crystal; symmetry; case; functional; mean outward displacement of first-shell atoms from the defect site [Å]; largest host-atom relaxation distance [Å]
CGeSiSn; P3m1; neutral Ge-on-Si antisite defect, supercell size: 36 atoms; DFT-PBE; 0.058; 0.063
NbSSe; P-6m2; neutral Nb vacancy (next to 6 Se), supercell size: 24 atoms; PBE+D3(BJ); -0.039; 0.055
CuAu-ordered GaP0.5As0.5; -; neutral Ga-on-As antisite defect, supercell size: 32 atoms; DFT-PBEsol; -0.010; 0.090
Sn2SiGeO8; Immm; neutral O vacancy (next to 1 Si and 2 Sn), 24-atom cell; DFT-PBEsol; -0.065; 0.185